Calculated properties

VMo7 [P4/mmm] / SevenNet-0 (machine-learned potential) / formation energy per atom: -0.03 eV per atom
Al2PbPtSr [#107] / DFT (LDA) (remark: doubtful: it includes the strain energy of another functional's geometry) / formation energy per atom: -0.67 eV per atom
Al4NiZn [#141] / DFT-HSE06 (remark: doubtful: it includes the strain energy of another functional's geometry) / formation energy per atom: -0.25 eV per atom
CuGe2MnSc [#119] / DFT-r2SCAN / formation energy per atom: -0.43 eV per atom
InO3Sb [#160] / DFT-PBEsol / formation energy per atom: -1.41 eV per atom
NiRuSn2Ta2 [#122] / MACE-MPA-0 (machine-learned potential) / formation energy per atom: -0.14 eV per atom
Cu2HgS2SeSnTe [#8] / DFT-PBEsol / formation energy per atom: -0.24 eV per atom
HfRuCoGa [F-43m] / RPA@r2SCAN / formation energy per atom: -0.57 eV per atom
Al2GaN4Sc [#65] / DFT-PBEsol / formation energy per atom: -1.14 eV per atom
BaGaScTe4 [#111] / MACE-MPA-0 (machine-learned potential) / formation energy per atom: -1.07 eV per atom
Ag5Al4La2Pt [#65] / DFT-HSE06 / formation energy per atom: -0.45 eV per atom
K3Ag3Bi2 [R-3m] / DFT-r2SCAN / formation energy per atom: -0.34 eV per atom
GaInSSe [#160] / r2SCAN+D3(BJ) / formation energy per atom: -0.67 eV per atom
AuMn3N [#115] / DFT-r2SCAN / formation energy per atom: -0.53 eV per atom
AuBiO2 [#11] / DFT-PBEsol / formation energy per atom: -0.77 eV per atom
SnPb2O6 [C2/m] / SevenNet-l3i5 (machine-learned potential) / formation energy per atom: -1.05 eV per atom
AlSbV6 [#200] / DFT-HSE06 (remark: doubtful: it includes the strain energy of another functional's geometry) / formation energy per atom: -0.25 eV per atom
Ag2Ru5 [#139] / DFT-HSE06 / formation energy per atom: 0.29 eV per atom
GaAl6As7 [R3m] / DFT-r2SCAN / formation energy per atom: -0.61 eV per atom
Y2Au2SO3 [Pm] / OFR2 (remark: doubtful: it includes the strain energy of another functional's geometry) / formation energy per atom: -2.02 eV per atom
Sn2Ge4SiC [Fmm2] / WC / formation energy per atom: 0.31 eV per atom
AgCuFrRbTe2 [#12] / DFT-HSE06 / formation energy per atom: -0.73 eV per atom
HfSiW [#69] / DFT (LDA) (remark: doubtful: it includes the strain energy of another functional's geometry) / formation energy per atom: -0.48 eV per atom
CNNbV [#129] / DFT-HSE06 (remark: doubtful: it includes the strain energy of another functional's geometry) / formation energy per atom: -0.79 eV per atom